First-principles data

With DFT (LDA), we obtain for a film, in (001) orientation, of indium metal (In) (about 9 Å thick, with Au for the outermost In) a calculated energy band gap of 0.0 eV. Calculations on the (11-20) surface of In2GaSbAs2 (P3m1, trigonal) (6.6 Å film) with DFT-PBE yield a ⟨dNN⟩ of 2.608 Å, a separation of the film's two opposite outermost atomic planes of 4.929 Å and a shortest nearest-neighbor distance of 2.461 Å. With DFT-PBEsol, we obtain for GeSiO4 (Pmn21) a calculated smallest direct gap of 2.894 eV. With HSE06@PBE, we obtain for the (11-20) surface of AgInGe2O6 (R-3, rhombohedral) (7.8 Å film) a CBM depth below vacuum of 5.2 eV. Calculations on a sheet of Hf4ZrSe10 (C2/m) (1 layer) with DFT-r2SCAN yield an IP of 5.9 eV. Calculations on a neutral silicon vacancy in SnSi3Ge4 (P-43m, cubic) (32-atom cell, from the pure elements) with PET-OMAD-S (machine-learned potential) yield a defect formation enthalpy ΔHf of 1.7 eV. Experiment gives In2Ge2O7 (C2/m) a band gap of 4.43 eV. With HSE06@PBE, we obtain for thortveitite-type indium digermanate a calculated smallest direct gap of 3.405 eV. With DFT-PBE, we obtain for substitutional magnesium on the aluminum site (site 2 of 4) in kyanite (Al2SiO5) (P-1, triclinic) (1 in 8) an a-axis length of 5.688 Å, a b-axis length of 7.243 Å, a c-axis length of 7.988 Å, a ⟨dNN⟩ (dopant site, 6-fold coordination) of 2.050 Å and a relative variation of the volume per atom of 1.933 %.